DFT results

Task: estimate the r²SCAN+rVV10 result for tetragonal Li₂InBr₃ in P4̄m2, tetragonal.
Answer: volume 26.5 Å³/atom

Q: What does r²SCAN give for orthorhombic Ni₂RuIr₂ in Immm, orthorhombic?
A: The volume is 12.8 Å³/atom.

Q: What does r²SCAN give for KSrBP2O8 in Cc?
A: The volume is 13.7 Å³/atom.

Q: What does r²SCAN give for orthorhombic SrZn₂GaGe in Imm2, orthorhombic?
A: The volume is 20.1 Å³/atom.